First-principles data

formula & system & theory & remark & Bader charge of Rh (ground state) [e] & Bader charge of Rh (with the core hole, counting its charge) [e] \\
\hline
clean Rh(111) & surface Rh atom (bonded to H and 9 Rh, and to C of the adsorbate; 0.1 Å above the adsorbate-free surface's top heavy atom) beside intact adsorbed CH2, surface coverage 1.01 nm⁻² & r2SCAN on r2SCAN+rVV10 geometries & at best metastable, as a reacted form is lower & 0.07 & -0.05 \\